At the transition-state theory on ωB97M-V//r2SCAN+rVV10 level, the reaction O-H* + Ru(EtCp)2 → O-Ru(EtCp)* + EtCpH (Ru(EtCp)2 = bis(ethylcyclopentadienyl)ruthenium) at a full inhibitor layer of ethanol (bound by EtOH + OH* → C2H5O* + H2O; 5.4 per nm²) on amorphous Al₂O₃ with 7.2 OH/nm² (surface cell area 1.11 nm², p = 10 Pa) (remark: not checked against measurements; a higher saddle may lie on the way; from a constrained structure, not a true saddle; one patch of a glass that a learned potential made; the slab has a lower form; with estimated vibrations) shows a Arrhenius activation energy of the reaction from the adsorbed state (250 °C) of 4.56 eV, a log10 of the rate constant of the reaction from the adsorbed state in s⁻¹ (250 °C) of -32.0 and a log10 of the reaction probability per collision (250 °C) of -42.7.
According to r2SCAN on HSE06 geometries, a defect pair of P replacing Si and P replacing Si in low quartz (silica) (defect charge +1, electron spin 1/2, point symmetry ~C1) (remark: this charge is never the stable one) has a net spin on all the O atoms of 0.44 electrons, a net spin on all the P atoms of 0.55 electrons and a net spin on all the Si atoms of 0.01 electrons.